LiGaSTe (P3m1) by PET-OMAD-S (machine-learned potential) (remark: doubtful: it includes the strain energy of another functional's geometry) -> ΔHf -0.39 eV/atom
CdTiN2 (I-42d), on the lattice of ZnTiN2 by hybrid DFT (HSE06) -> calculated minimum vertical band gap 3.811 eV, directionally averaged hole effective mass (harmonic mean) 0.712 m_0
phenanthrene (C14H10) by PET-OMat-S+D3(BJ) (machine-learned potential) -> lowest optical-branch frequency at the BZ center (negative for an imaginary mode) 41.66 cm-1
Ag2InGaSeTe3 (P1), P1 order with 50% unlike pairs by DFT (PBEsol) -> energy difference ΔE with respect to the P1 arrangement having 67% dissimilar-atom pairs 32.61 meV atom⁻¹